Task: estimate the r2SCAN+U result for V2AsO6 (Pc, #7).
Answer: net magnetic moment 0.00 μB per atom

Task: estimate the r²SCAN result for V2NiH6 (vanadium nickel hydride) (I4/mmm, #139).
Answer: formation energy -0.16 eV per atom

Q: What does r²SCAN give for Fe3Ni24Ge5 (iron nickel germanide) (Pm-3m, #221)?
A: The formation energy is -0.17 eV per atom.

Q: What does r2SCAN+rVV10 give for GeSb2Se5 (P21/c)?
A: The density is 5.20 g/cm³, the energy above competing phases is 21 meV/atom and the cohesive energy is 3.17 eV/atom.